Computed values

NbPt3Al2 (P4/mmm), (110) surface, 8.0 Å film | DFT-PBEsol | surface energy 1.95 J/m2
B20 NiSi (P213), (001) surface, 4.5 Å film | DFT-PBEsol | surface energy 1.20 J/m2
ZnInNO(0 1 0) surface (No. 26), d_slab = 17.4 Å | DFT-PBEsol | surface energy 1.61 J/m2
WIr3(1 1 1) surface (No. 221), d_slab = 8.9 Å | HSEsol (remark: doubtful: it includes the strain energy of another functional's geometry) | surface energy 2.82 J/m2